Computed values

crystal & case & functional & remark & result \\
\hline
vitreous Si$_{4}$O$_{5}$N$_{2}$ & one CO molecule, energetically preferred site in one glass model, centered 3.12 Å from the nearest atom of the unperturbed network, closest approach O–O at 2.99 Å & rev-vdW-DF2 on r²SCAN+rVV10 geometries & not checked against measurements; a learned potential made the glass; for the intact gas, which may also react with the glass & solution energy E$_{sol}$ (gas-phase reference, negative = bound) -0.30 eV \\
gas-phase dissociative electron attachment e⁻ + SeCl(NEtMe) → SeCl + NEtMe⁻ & - & CCSD(T)//ωB97X-D3(BJ) & not checked against measurements & thermochemical reaction threshold ΔE(0 K) 1.76 eV \\
InGaZnO$_{4}$ (amorphous, low density, 5.53 g/cm³) & Ga atom (bonded to 4 O; 3.94 Å from the defect) at an O vacancy holding two H (charge 0; as two H on metals; the missing O was bonded to 4 In; nearest metals In at 2.1 Å, In at 2.3 Å, In at 2.3 Å, In at 2.5 Å and Zn at 3.5 Å) & LAK on r²SCAN geometries & such values missed their lab check; a learned potential made the glass; the structure isn't a minimum in HSE06 & ⁷¹Ga QCC (C_Q) -11.9 MHz \\
Σ19 (116)[1-10] symmetric tilt grain boundary in diamond-cubic Si & - & r²SCAN & not checked against measurements; a lower structure may exist; may depend on the cell's size & grain boundary formation energy 0.933 J/m²; BFV (boundary free volume per unit area) 0.23 Å \\
gaseous Se(SiMe3) & name: (trimethylsilyl)selenium & ωB97M-V without VV10//ωB97X-D3(BJ) & - & net dipole moment 1.99 D \\
amorphous In-Ga-Zn oxide (In:Ga:Zn = 1:3:2) & Zn atom (bonded to 5 O; 2.45 Å from the defect) at interstitial H (charge -1; as a hydroxyl; nearest metals Zn at 2.4 Å, In at 2.7 Å, In at 2.8 Å, Ga at 2.8 Å and Ga at 3.0 Å) & r²SCAN & not checked against measurements; a learned potential made the glass; it may ionize in a larger cell; metals trap two of the electrons, and in HSE06 such forms are almost never as stable as charge +1; without the cell's charged background, about 0.2 eV higher per unit of positive charge; with the core hole its sign may differ & initial-state contribution to the Zn 1s binding energy shift from the average over Zn atoms in the defect-free film -0.11 eV; defect-induced initial-state shift in the Zn 1s binding energy of the same atom 0.30 eV \\
gas-phase dissociative ionization e⁻ + SbEt3 → SbEt2⁺ + C2H5 + 2 e⁻ & - & B2GP-PLYP-D3(BJ)//ωB97X-D3(BJ) & not checked against measurements & thermochemical reaction threshold ΔE(0 K) 9.58 eV \\
(0001) surface of β-Si$_{3}$N$_{4}$ terminated by OH (6.0 nm⁻²) and NH (6.0 nm⁻²) & etch step (*N)2(*NH)Si(OH) + H2O(g) → (*N)(*NH)Si(OH)2 + *NH (H2O breaking the Si-N back bond (to *N)), computational cell spanning 1.50 nm² in the surface plane & rev-vdW-DF2//r²SCAN+rVV10 & not checked against measurements; the surface is metastable, as it has a lower form & binding energy of the reactant to the surface (negative if bound) -0.58 eV; reaction energy ΔE$_{r}$ (product relative to isolated reactants) 0.65 eV; net energy change from non-interacting reactants to product at the preferred site among those tested 0.07 eV \\